Calculated properties

* clean TiC (100) facet, reaction MoCl5 → MoCl4* + Cl*, 1.21 nm² supercell: r2SCAN+rVV10 Mo-Cl distance at the transition state (a bond that the reaction breaks) 3.36 Å, lower bound on the transition state's imaginary frequency 96 cm-1, zero-point correction to the transition-state energy (relative to the separated reactants) 0.03 eV
* unpassivated Cu(111) surface, reaction MoCl3* → MoCl2* + Cl* (further dissociation; following MoCl5 → MoCl4* + Cl* and then MoCl4* → MoCl3* + Cl*; the grafted Mo is bonded to four Cu of the surface), 0.88 nm² surface cell: r2SCAN+rVV10 Mo-Cl distance at the transition state (a bond that the reaction breaks) 3.39 Å, lower bound on the transition state's imaginary frequency 17 cm-1
* bare Ir(111), reaction MoOCl4 → MoOCl3* + Cl*, 1.02 nm² cell: r2SCAN+rVV10 (remark: other bonds change too) Mo-Cl distance at the transition state (a bond that the reaction breaks) 3.23 Å, lower bound on the transition state's imaginary frequency 77 cm-1, zero-point correction to the transition-state energy (relative to the separated reactants) 0.00 eV